DFT results

crystal	case	method	remark	photon energy of vertical emission on electron capture at charge -1, if radiative [eV]	vertical absorption energy for exciting an electron from the defect at charge -2 to the conduction band [eV]	vertical optical emission energy, defect to valence band, charge -2 before capture [eV]	vertical absorption energy for exciting a valence band electron to the defect at charge -1 [eV]
GaP	substitutional rhodium impurity at the gallium site, N↑ − N↓ equivalent to 3 μB at q = -1 and 2 μB at q = -2	HISS	such values missed their lab check	0.29	0.68	1.86	2.25